Calculated properties

When the (101̄0) surface of Ti₆ZnAs₂ (titanium zinc arsenide) (space group P6̄2m, No. 189) (5.9 Å thick layer) is calculated with DFT (PBEsol), the surface energy is 2.17 J/m2.
We ran SCAN+rVV10 on the (110) surface of V-Mo-Fe compound VMoFe₂ (space group P4/mmm, No. 123) (3.9 Å thick layer) (remark: doubtful: it includes the strain energy of another functional's geometry) and found that its surface energy is 2.80 J/m2.
When the (100) surface of YRhPO (space group P4/nmm, No. 129) (3.9 Å thick layer) is calculated with DFT (PBEsol), the surface energy is 1.33 J/m2.
When the (010) surface of Ti-Ta-Mo compound TiTaMo₃ (space group Fmm2, No. 42) (4.5 Å thick layer) is calculated with r²SCAN+SOC (remark: doubtful: it includes the strain energy of another functional's geometry), the surface energy is 2.62 J/m2.